formula & system & theory & remark & quadrupole coupling C_Q of ¹¹⁵In [MHz] \\
\hline
low-density amorphous InGaZnO4 (4.75 g/cm³) & In atom (bonded to 5 O; 3.79 Å from the defect) at interstitial H (charge -1; as H on metal; nearest metals Ga at 1.6 Å, In at 2.6 Å, Zn at 2.7 Å, In at 3.4 Å and Ga at 3.6 Å) & LAK on r2SCAN geometries & such values missed their lab check, which had only other elements; a learned potential made the glass; usually not the lowest form at this charge & 315 \\